First-principles data

We ran r2SCAN+rVV10 on the band of the bend of OH bonded to Hf (mixed with the torsion of OH bonded to Si; one mode per cell) at the reacting site after the step Hf-O-H* + ZrCl4 → Hf-O-ZrCl3* + HCl (earlier: HfCl4 binds at O-H and loses Cl as HCl, then H2O replaces the grafted group's Cl with OH, releasing HCl (three times)) on hydroxylated α-cristobalite SiO2(101) (single silanols, 4.9 OH/nm²) (1.6 nm² surface cell) (remark: such values missed their lab check in r2SCAN+rVV10; the product may have lower forms) and found that its harmonic wavenumber is 468 cm⁻¹ and its harmonic vibrational frequency upon H-to-D isotopic substitution is 361 cm⁻¹.